Compound & Space group & Theory & Formation energy [eV per atom] \\
\hline
NpLi$_{2}$NaO$_{4}$ & Cm & r²SCAN & -2.62 \\